First-principles data

## amorphous SrTiO3, reaction Ti-O + H2 → Ti-H + H-O of one molecule with one Ti-O bond, at one 1.74 Å bond picked as typical, with the attacked Ti bonded to 5 O, and the leaving O to 1 Ti and 3 Sr at angles of 111°, 127° and 142° to the bond, with the molecule beside it, before it reacts
r2SCAN+rVV10 results
remark: a learned potential made the glass; other bonds change too
attacked-Ti Bader charge: 2.26 e
partial charge (Bader) on the leaving O: -1.20 e
Bader charge on the attacking H atom of the molecule: 0.05 e
Bader charge on the transferred H atom: -0.09 e